Computed values

Compound, Space group, Case, Functional, Remark, Result, lab value
TiAl2Si, Cmcm, with the lattice vectors of ZrAl2Si, PBEsol, -, e-ph coupling constant 0.375; electron MFP at 300 K 5.523 nm, -
Co2ZnSn, Fm-3m, +1.6% biaxial strain in the (110) plane, HSE06, -, average DOS within approximately ±0.2 eV of the Fermi level 0.486 states/eV per atom; spin polarisation near the Fermi level -66.83 %; maximum local spin moment 1.813 μB, -
A-La2O3, -, +0.75% strain applied along the [1-100] axis, mBEEF, -, "elastic strain energy 0.085 meV atom⁻¹; σ (uniaxial, tension positive) 0.305 GPa", -
Ti4B3C, Cm, -, r2SCAN, -, average DOS within approximately ±0.4 eV of the Fermi level 0.443 states/eV per atom; maximum phonon frequency at Γ (simulation cell) 755.6 cm-1, -
RbLiWO4, I-4, -, EV93, -, "direction-averaged optical dielectric constant 2.455; n_avg (long-wavelength limit, mean over directions) 1.567; signed birefringence (n_ε − n_ω) 0.004", -
PtPbBiO6, P312, -, HSE06, -, wavenumber of the lowest-lying optical phonon at the Brillouin zone centre (negative if imaginary) 84.11 cm-1, -
SiC, P42/mnm, "(001) biaxial strain, ε = -1.6%", HSE06, -, calculated lowest direct bandgap 3.497 eV, "unstrained SiC (cubic, F-43m): smallest direct gap 6.0 eV (300 K)"
1T-TiTe2, -, shear strain of +3% between the [1-100] and [11-20] directions, r²SCAN+D3(BJ)-ATM, -, average DOS within approximately ±0.2 eV of the Fermi level 0.427 states/eV per atom; average Fermi velocity 3.924 10⁵ m/s; elastic strain energy 2.294 meV atom⁻¹; shear stress 0.926 GPa, -
Ti4C3, Cmmm, -, r2SCAN, -, ρ(300 K) 25.7 uOhm cm, -
AgCu5, P4/mmm, at 20 gigapascals, r2SCAN, -, average DOS within approximately ±0.2 eV of the Fermi level 0.268 states/eV per atom, -
Ga3AlSb4, P3m1, -, HSE06, -, calculated lowest direct bandgap 0.759 eV, -
CsMgTlF4, I4mm, -, r2SCAN, without LO-TO splitting, highest optical phonon frequency at Γ 480 cm-1, -
In2NSb, R3m, -, vdW-DF-C09, doubtful, average DOS within approximately ±0.2 eV of the Fermi level 0.358 states/eV per atom; average Fermi velocity 5.014 10⁵ m/s, -
ScGaAl2N4, Pm, -, DSH, -, calculated energy band gap 4.79 eV, -
double half-Heusler Ti2Ni2InSb, -, -, PBEsol, -, bulk modulus B_0 137 GPa, -
SrNiZn2, R3m, with the lattice vectors of SrNiCu2, LDA, -, calculated energy band gap 0.00 eV, -